Calculations on the surface step MoO<sub>2</sub>Br<sub>2</sub>* + H* → MoO<sub>2</sub>Br* + HBr* on an Mo(110) slab carrying 10.7 preadsorbed H atoms per nm² (supercell area of 1.12 nm²) with optB88-vdW//rev-vdW-DF2 (remark: the same calculation in rev-vdW-DF2 missed its lab check on clean surfaces' barriers; only an estimate, as no saddle converged; the clean surface's value is doubtful) yield a difference in gas-referenced transition-state energy between the covered and clean surfaces (covered − clean) of 1.70 eV.
Calculations on the reaction Ru(chd)(CO)3* + O* → Ru(CO)3* + cyclo[CH(O)CH2CH2CHCHCH]* on Ru(0001) precovered with 5.0 O per nm² (1.59 nm² cell, chd: 1,3-cyclohexadiene) with rev-vdW-DF2 (remark: this method missed its lab check on clean surfaces' barriers; the layer rearranges into a higher form than its reference, and a lower one may exist; only an estimate, as no saddle converged; the clean surface's cell may differ in width; the clean surface's value is doubtful) yield a difference in gas-referenced transition-state energy between the covered and clean surfaces (covered − clean) of 1.45 eV.
Calculations on the surface step BH<sub>3</sub>* + Cl* → BH<sub>2</sub>* + HCl* on an Rh(111) slab carrying 4.0 preadsorbed Cl atoms per nm² (supercell area of 1.01 nm²) with rev-vdW-DF2 (remark: this method missed its lab check on clean surfaces' barriers; only an estimate, as no saddle converged; the clean surface's value is doubtful) yield a difference in gas-referenced transition-state energy between the covered and clean surfaces (covered − clean) of 0.05 eV.
With optB88-vdW//rev-vdW-DF2, we obtain for the reaction Cu(hfac)(vtms)* → Cu(hfac)* + vtms* on Al-terminated θ-CuAl2(001) precovered with 5.5 CH3 per nm² (1.83 nm² cell, hfac: hexafluoroacetylacetonate, vtms: vinyltrimethylsilane, SiC5H12) (remark: the same calculation in rev-vdW-DF2 missed its lab check on clean surfaces' barriers; the saddle has no imaginary mode on a rigid slab; the surface itself rearranges; the layer rearranges into a higher form than its reference, and a lower one may exist; the clean surface's value is doubtful; further bonds break past the saddle) a difference in gas-referenced transition-state energy between the covered and clean surfaces (covered − clean) of 1.26 eV.